DFT results

As1 In3 Sb2 in Imm2, +2.25% biaxial strain parallel to (001), zero out-of-plane strain | PET-OMAD-S (machine-learned potential) | strain energy: 9.485 meV per atom | avg. in-plane stress (+ = tension): 1.970 GPa
V2CN in P4/mmm, -2.4% biaxial strain in the (110) plane | GFN1-xTB (tight binding) | strain energy: 12.22 meV per atom | avg. in-plane stress (+ = tension): -10.77 GPa
F3 In1 in Pm$\bar{3}$m, -3.6% biaxial strain parallel to (001) | DFT-PBEsol | strain energy: 43.02 meV per atom | avg. in-plane stress (+ = tension): -11.42 GPa
Fe1 Ni1 O2 in C2/m, -2.25% [010] uniaxial strain | CHGNet 0.3.0 (machine-learned potential) (remark: doubtful: it relaxed to a cell whose proportions differ from the given one's by over 8%) | strain energy: 1.705 meV per atom | uniaxial tensile stress (negative in compression): -2.436 GPa